Simulation summary

formula; space group; case; theory; remark; result
Al; Fm-3m; randomly distributed substitutional Ag on Al sites, 2.9 defects per 100 lattice sites, static lattice, directionally averaged; r2SCAN + Kubo-Greenwood on PBEsol geometries; -; "residual resistivity 2.9 μΩ cm; residual resistivity per defect concentration 1.0 μΩ cm per % of sites"
amorphous Mo48N12O40; -; melt-quenched, atoms at rest; r2SCAN + Kubo-Greenwood on PBEsol geometries; "this method missed its lab check on glasses; the true value may be far higher, owing to localization; a learned potential made the glass"; residual resistivity 381 μΩ cm
CuAl2; I4/mcm; randomly placed Sn atoms on Al sites, 11.9 per 100 lattice sites, or 18% of the Al sites, atoms at rest, averaged over directions; PBEsol + Kubo-Greenwood; -; "residual resistivity 5.8 μΩ cm; residual resistivity per defect concentration 0.49 μΩ cm per % of sites"
AlTi; P4/mmm; randomly located carbon interstitial defects (C_i), 5.9 defects per 100 lattice sites, static lattice, directionally averaged; r2SCAN + Kubo-Greenwood on PBEsol geometries; not checked against measurements; "residual resistivity 46.3 μΩ cm; residual resistivity per defect concentration 7.9 μΩ cm per % of sites"
Ta45Al30N25 in the amorphous state; -; melt-quenched, frozen ions; r2SCAN + Kubo-Greenwood on PBEsol geometries; "this method missed its lab check on glasses; a learned potential made the glass"; residual resistivity 234 μΩ cm
Ru45Mo30N25 in the amorphous state; -; melt-quenched, frozen ions; PBEsol + Kubo-Greenwood; "the same calculation in r2SCAN missed its lab check on glasses; a learned potential made the glass"; residual resistivity 141 μΩ cm
Ru72W18C10 in the amorphous state; -; melt-quenched, frozen ions; r2SCAN + Kubo-Greenwood on PBEsol geometries; "this method missed its lab check on glasses; one sample is partly crystalline; a learned potential made the glass"; residual resistivity 111 μΩ cm
W; Im-3m; randomly distributed substitutional Ti on W sites, 3.0 defects per 100 lattice sites, static lattice, directionally averaged; PBEsol + Kubo-Greenwood; "the extrapolation to zero broadening is over 20% unsure; spin-orbit coupling, which is left out, would probably raise it"; "residual resistivity 2.8 μΩ cm; residual resistivity per defect concentration 0.93 μΩ cm per % of sites"
Ta60Al15C25 in the amorphous state; -; melt-quenched, frozen ions; r2SCAN + Kubo-Greenwood on PBEsol geometries; "this method missed its lab check on glasses; a learned potential made the glass"; residual resistivity 193 μΩ cm
Ru48W12C40 in the amorphous state; -; melt-quenched, frozen ions; LDA + Kubo-Greenwood on PBEsol geometries; "the same calculation in r2SCAN missed its lab check on glasses; some light atoms bonded to each other; a learned potential made the glass"; residual resistivity 161 μΩ cm
Rh; Fm-3m; randomly distributed substitutional W on Rh sites, 2.9 defects per 100 lattice sites, static lattice, directionally averaged; r2SCAN + Kubo-Greenwood on PBEsol geometries; -; "residual resistivity 7.1 μΩ cm; residual resistivity per defect concentration 2.5 μΩ cm per % of sites"